La4Au (I4/mmm) / r2SCAN meta-GGA / electron occupation of the 5d subshell per lanthanum atom: 2.2 / barycentre of the filled part of the La 5d band referenced to the Fermi energy: -1.05 eV / electron occupation of the 4f subshell per lanthanum atom: 0.1 / barycentre of the filled part of the La 4f band referenced to the Fermi energy: -0.88 eV / electron occupation of the 5d subshell per gold atom: 9.5 / barycentre of the filled part of the Au 5d band referenced to the Fermi energy: -4.81 eV
Pd8SbSe2 (C2/m) / r2SCAN meta-GGA / electron occupation of the 4p subshell per selenium atom: 4.2 / barycentre of the filled part of the Se 4p band referenced to the Fermi energy: -4.91 eV
RbSn2(AsO4)3 (R-3c) / r2SCAN meta-GGA / electron occupation of the 4s subshell per arsenic atom: 0.5 / normalized first moment of the occupied As 4s projected density of states about the VBM: -8.54 eV / electron occupation of the 4p subshell per arsenic atom: 1.2 / normalized first moment of the occupied As 4p projected density of states about the VBM: -4.50 eV / electron occupation of the 2p subshell per oxygen atom: 5.0 / normalized first moment of the occupied O 2p projected density of states about the VBM: -2.11 eV
orthorhombic bismuth triborate / r2SCAN meta-GGA / electron occupation of the 2p subshell per oxygen atom: 4.9 / normalized first moment of the occupied O 2p projected density of states about the VBM: -3.61 eV
Sr2AuGe2Si (Fmmm) / r2SCAN meta-GGA / electron occupation of the 5d subshell per gold atom: 9.7 / barycentre of the filled part of the Au 5d band referenced to the Fermi energy: -5.33 eV / electron occupation of the 4s subshell per germanium atom: 1.5 / barycentre of the filled part of the Ge 4s band referenced to the Fermi energy: -9.02 eV / electron occupation of the 4p subshell per germanium atom: 3.4 / barycentre of the filled part of the Ge 4p band referenced to the Fermi energy: -2.97 eV
K2SnBi (Pbcm) / r2SCAN+rVV10 / electron occupation of the 6s subshell per bismuth atom: 1.8 / barycentre of the filled part of the Bi 6s band referenced to the Fermi energy: -11.09 eV / electron occupation of the 6p subshell per bismuth atom: 4.0 / barycentre of the filled part of the Bi 6p band referenced to the Fermi energy: -2.25 eV
Li4FePo3O12 (P2) / r2SCAN meta-GGA / electron occupation of the 3d subshell per iron atom: 5.7 / normalized first moment of the occupied Fe 3d projected density of states about the VBM: -4.17 eV / electron occupation of the 6p subshell per polonium atom: 1.4 / normalized first moment of the occupied Po 6p projected density of states about the VBM: -5.39 eV / electron occupation of the 2p subshell per oxygen atom: 5.0 / normalized first moment of the occupied O 2p projected density of states about the VBM: -2.86 eV
VPd9Bi2 (P4/mmm) / r2SCAN meta-GGA / electron occupation of the 3d subshell per vanadium atom: 3.6 / barycentre of the filled part of the V 3d band referenced to the Fermi energy: -1.89 eV / electron occupation of the 4d subshell per palladium atom: 9.3 / barycentre of the filled part of the Pd 4d band referenced to the Fermi energy: -2.97 eV / electron occupation of the 6s subshell per bismuth atom: 1.7 / barycentre of the filled part of the Bi 6s band referenced to the Fermi energy: -11.47 eV
RbAgZrTe3 (P21/m) / r2SCAN+rVV10 / electron occupation of the 4p subshell per rubidium atom: 6.0 / normalized first moment of the occupied Rb 4p projected density of states about the VBM: -11.69 eV / electron occupation of the 4d subshell per silver atom: 9.9 / normalized first moment of the occupied Ag 4d projected density of states about the VBM: -4.64 eV / electron occupation of the 4d subshell per zirconium atom: 2.8 / normalized first moment of the occupied Zr 4d projected density of states about the VBM: -2.82 eV
K2GdIrO6 (Fm-3m) / r2SCAN meta-GGA / electron occupation of the 5d subshell per iridium atom: 5.8 / barycentre of the filled part of the Ir 5d band referenced to the Fermi energy: -5.81 eV / electron occupation of the 2p subshell per oxygen atom: 4.8 / barycentre of the filled part of the O 2p band referenced to the Fermi energy: -2.65 eV
SrNbO3 (P4/mbm) / r2SCAN meta-GGA / electron occupation of the 4d subshell per niobium atom: 3.0 / barycentre of the filled part of the Nb 4d band referenced to the Fermi energy: -5.54 eV / electron occupation of the 2p subshell per oxygen atom: 5.0 / barycentre of the filled part of the O 2p band referenced to the Fermi energy: -6.13 eV
Hf3Ni2Zn (P4/mmm) / r2SCAN meta-GGA / electron occupation of the 5d subshell per hafnium atom: 3.3 / barycentre of the filled part of the Hf 5d band referenced to the Fermi energy: -2.50 eV / electron occupation of the 3d subshell per nickel atom: 8.8 / barycentre of the filled part of the Ni 3d band referenced to the Fermi energy: -2.40 eV / electron occupation of the 3d subshell per zinc atom: 9.9 / barycentre of the filled part of the Zn 3d band referenced to the Fermi energy: -7.46 eV
ordered HgTe0.5S0.5 (I-42d) / r2SCAN+rVV10 / electron occupation of the 5d subshell per mercury atom: 10 / barycentre of the filled part of the Hg 5d band referenced to the Fermi energy: -6.86 eV / electron occupation of the 5s subshell per tellurium atom: 1.9 / barycentre of the filled part of the Te 5s band referenced to the Fermi energy: -11.19 eV / electron occupation of the 5p subshell per tellurium atom: 4.8 / barycentre of the filled part of the Te 5p band referenced to the Fermi energy: -2.29 eV
Sc4Ir2PdZn (R-3m) / r2SCAN meta-GGA / electron occupation of the 3d subshell per zinc atom: 9.9 / barycentre of the filled part of the Zn 3d band referenced to the Fermi energy: -7.66 eV
C16H10FNOS (P-1) / r2SCAN+rVV10 / electron occupation of the 2p subshell per nitrogen atom: 3.5 / normalized first moment of the occupied N 2p projected density of states about the VBM: -3.16 eV / electron occupation of the 3p subshell per sulfur atom: 3.7 / normalized first moment of the occupied S 3p projected density of states about the VBM: -3.68 eV / electron occupation of the 2p subshell per fluorine atom: 5.3 / normalized first moment of the occupied F 2p projected density of states about the VBM: -5.79 eV
C7H14ClNO6 (P-1) / r2SCAN+rVV10 / electron occupation of the 2p subshell per carbon atom: 2.6 / normalized first moment of the occupied C 2p projected density of states about the VBM: -5.04 eV / electron occupation of the 1s subshell per hydrogen atom: 0.6 / normalized first moment of the occupied H 1s projected density of states about the VBM: -5.07 eV / electron occupation of the 2p subshell per oxygen atom: 4.6 / normalized first moment of the occupied O 2p projected density of states about the VBM: -3.84 eV
Ti2MoC2 (C2/m) / r2SCAN meta-GGA / electron occupation of the 3d subshell per titanium atom: 2.8 / barycentre of the filled part of the Ti 3d band referenced to the Fermi energy: -2.76 eV / electron occupation of the 4d subshell per molybdenum atom: 5.1 / barycentre of the filled part of the Mo 4d band referenced to the Fermi energy: -2.81 eV / electron occupation of the 2p subshell per carbon atom: 3.3 / barycentre of the filled part of the C 2p band referenced to the Fermi energy: -3.86 eV
PbB2Cl8 (C2/c) / r2SCAN+rVV10 / electron occupation of the 6s subshell per lead atom: 2.0 / normalized first moment of the occupied Pb 6s projected density of states about the VBM: -6.01 eV / electron occupation of the 6p subshell per lead atom: 1.2 / electron occupation of the 2p subshell per boron atom: 2.1 / electron occupation of the 3p subshell per chlorine atom: 5.2 / normalized first moment of the occupied Cl 3p projected density of states about the VBM: -1.95 eV
Ba5(PO4)3Cl (P63/m) / r2SCAN meta-GGA / electron occupation of the 3p subshell per chlorine atom: 5.8 / normalized first moment of the occupied Cl 3p projected density of states about the VBM: -1.77 eV
ScZr3In4 (P4/mmm) / r2SCAN meta-GGA / electron occupation of the 3d subshell per scandium atom: 1.9 / barycentre of the filled part of the Sc 3d band referenced to the Fermi energy: -1.38 eV / electron occupation of the 4d subshell per zirconium atom: 3.1 / barycentre of the filled part of the Zr 4d band referenced to the Fermi energy: -1.58 eV / electron occupation of the 5s subshell per indium atom: 1.1 / barycentre of the filled part of the In 5s band referenced to the Fermi energy: -6.10 eV
LiCa2Ge3 (Pnnm) / r2SCAN meta-GGA / electron occupation of the 4s subshell per germanium atom: 1.5 / barycentre of the filled part of the Ge 4s band referenced to the Fermi energy: -8.41 eV / electron occupation of the 4p subshell per germanium atom: 3.5 / barycentre of the filled part of the Ge 4p band referenced to the Fermi energy: -2.39 eV
ZnGaAl14 (Amm2) / r2SCAN meta-GGA / electron occupation of the 3p subshell per aluminum atom: 2.1 / barycentre of the filled part of the Al 3p band referenced to the Fermi energy: -4.59 eV
ordered W0.5Mo0.5Se1.5S0.5 (P3m1) / r2SCAN+rVV10 / electron occupation of the 5d subshell per tungsten atom: 5.0 / normalized first moment of the occupied W 5d projected density of states about the VBM: -3.11 eV / electron occupation of the 4d subshell per molybdenum atom: 5.2 / normalized first moment of the occupied Mo 4d projected density of states about the VBM: -3.45 eV / electron occupation of the 4p subshell per selenium atom: 4.2 / normalized first moment of the occupied Se 4p projected density of states about the VBM: -3.61 eV
MgHgSe2 (Cm) / r2SCAN+rVV10 / electron occupation of the 5d subshell per mercury atom: 9.9 / normalized first moment of the occupied Hg 5d projected density of states about the VBM: -6.35 eV / electron occupation of the 4p subshell per selenium atom: 5.2 / normalized first moment of the occupied Se 4p projected density of states about the VBM: -1.97 eV
Ru2AlSi (P4/mmm) / r2SCAN meta-GGA / electron occupation of the 4d subshell per ruthenium atom: 7.6 / barycentre of the filled part of the Ru 4d band referenced to the Fermi energy: -2.58 eV / electron occupation of the 3p subshell per aluminum atom: 2.0 / barycentre of the filled part of the Al 3p band referenced to the Fermi energy: -4.10 eV / electron occupation of the 3p subshell per silicon atom: 2.5 / barycentre of the filled part of the Si 3p band referenced to the Fermi energy: -4.76 eV
Sr3In2Al2 (C2/m) / r2SCAN meta-GGA / electron occupation of the 5s subshell per indium atom: 1.4 / barycentre of the filled part of the In 5s band referenced to the Fermi energy: -5.18 eV / electron occupation of the 5p subshell per indium atom: 2.7 / barycentre of the filled part of the In 5p band referenced to the Fermi energy: -1.29 eV / electron occupation of the 3p subshell per aluminum atom: 2.7 / barycentre of the filled part of the Al 3p band referenced to the Fermi energy: -1.92 eV
MnNi7As2 (I4/mmm) / r2SCAN meta-GGA / electron occupation of the 4p subshell per arsenic atom: 3.9 / barycentre of the filled part of the As 4p band referenced to the Fermi energy: -5.27 eV
Y2Ni3IrP4 (P-4m2) / r2SCAN meta-GGA / electron occupation of the 3p subshell per phosphorus atom: 3.7 / barycentre of the filled part of the P 3p band referenced to the Fermi energy: -5.27 eV
BaInMoF6 (P-3) / r2SCAN+U / electron occupation of the 4d subshell per molybdenum atom: 3.9 / normalized first moment of the occupied Mo 4d projected density of states about the VBM: -2.69 eV / electron occupation of the 2p subshell per fluorine atom: 5.7 / normalized first moment of the occupied F 2p projected density of states about the VBM: -4.47 eV
Mn4Ni15Zn (P4/mmm) / r2SCAN meta-GGA / electron occupation of the 3d subshell per manganese atom: 5.7 / barycentre of the filled part of the Mn 3d band referenced to the Fermi energy: -2.50 eV / electron occupation of the 3d subshell per nickel atom: 8.8 / barycentre of the filled part of the Ni 3d band referenced to the Fermi energy: -2.05 eV / electron occupation of the 3d subshell per zinc atom: 10 / barycentre of the filled part of the Zn 3d band referenced to the Fermi energy: -7.25 eV
Na4Ca2SiAs4 (Cc) / r2SCAN+rVV10 / electron occupation of the 3p subshell per silicon atom: 2.6 / electron occupation of the 4s subshell per arsenic atom: 1.7 / normalized first moment of the occupied As 4s projected density of states about the VBM: -9.79 eV / electron occupation of the 4p subshell per arsenic atom: 4.5 / normalized first moment of the occupied As 4p projected density of states about the VBM: -1.60 eV
C14H10BrN3 (Cc) / r2SCAN+rVV10 / electron occupation of the 2p subshell per carbon atom: 2.7 / normalized first moment of the occupied C 2p projected density of states about the VBM: -5.55 eV / electron occupation of the 1s subshell per hydrogen atom: 0.7 / normalized first moment of the occupied H 1s projected density of states about the VBM: -6.76 eV / electron occupation of the 2p subshell per nitrogen atom: 3.4 / normalized first moment of the occupied N 2p projected density of states about the VBM: -5.06 eV